According to PBEsol+U, vanadium on the Zn site in Hg1 Mg1 Te4 Zn2 [P-4m2] (1-in-8 replacement) has a total spin moment ms of the cell of 3 μ_B and a largest on-site spin moment of 2.599 μ_B.
At the r²SCAN level, the (100) face of Nb5 V2 [C2/m] (film thickness 13.9 Å) shows a workfunction of 3.83 eV.
According to DFT-LDA, the (001) surface of Ru2GeSi [P21] (4.8 Å film) (remark: doubtful: it includes the strain energy of another functional's geometry) has a surface energy per unit area of 2.43 J m-2.
At the GGA-PBEsol level, Si on the P site in wurtzite AlP (1-in-18 replacement) shows an a-axis lattice constant of 3.863 Å, a cell parameter along the c axis of 6.381 Å, an average bond length at the dopant site (4 nearest neighbors) of 2.424 Å and a volume change per atom of 0.693 %.
According to r2SCAN+D3(BJ), Se2 Sn1 Te2 Ti1 [Pm] has a formation enthalpy of -0.63 eV atom⁻¹.
At the GGA-PBE level, MgZnSSe [Cm] shows a cell volume per atom of 23.4 Å³ per atom.
At the BLYP level, C1 N1 Nb1 Ta1 [P3m1] shows an electronic DOS in a window of about ±0.4 eV centered on the Fermi energy of 0.494 states/eV per atom.
According to GGA-PBEsol, the (010) face of As3 Ga2 In2 P1 [Cm] (film thickness 10.3 Å) has an average nearest-neighbor distance of 2.454 Å, a film thickness t from the outermost nuclear positions of 9.055 Å and a minimum interatomic distance of 2.344 Å.